First-principles data

Task: estimate the SevenNet-0 (machine-learned potential) result for the (11-20) facet of Ga3In2Sb5 in R3m (4.4 Å film).
Answer: surface energy 0.3 J/m²

Task: estimate the LDA result for the (010) facet of RhCo2 in Immm (5.4 Å film) (remark: doubtful: it includes the strain energy of another functional's geometry).
Answer: surface energy 3.1 J/m²

Task: estimate the r²SCAN result for the (100) surface of SrCaTi2O6 in I-42m (5.5 Å film).
Answer: surface energy 1.0 J/m²

Q: What does MACE-MPA-0+D3(BJ) (machine-learned potential) give for the (110) surface of SnSiO4 in C2221 (5.1 Å film)?
A: The surface energy is 0.4 J/m².

Task: estimate the GGA-PBEsol result for the (100) surface of TiSiO4 in Cmmm (12.6 Å film).
Answer: surface energy 0.9 J/m²

Task: estimate the SevenNet-l3i5 (machine-learned potential) result for the (001) facet of Ti3CuAl2 in P2/m (20.4 Å film).
Answer: surface energy 1.4 J/m²

Task: estimate the MACE-MPA-0 (machine-learned potential) result for the (001) facet of tetragonal rutile VO2 (5.7 Å film).
Answer: surface energy 1.1 J/m²

Task: estimate the PET-OMAD-S (machine-learned potential) result for the (010) facet of TlGaAlP3 in Imm2 (4.0 Å film).
Answer: surface energy 0.6 J/m²